rhombohedral SrZnOS (No. 160) | Meep, on r2SCAN with the gap of HSE06 | extinction ratio of the wire grid at 193 nm: 34.1 dB | 193 nm transmittance as a wire-grid polarizer: 23 %
rhombohedral NaMo₃Re₃Te₆Se₂ (No. 146) | r2SCAN+rVV10 | formation energy from the elements: -0.41 eV per atom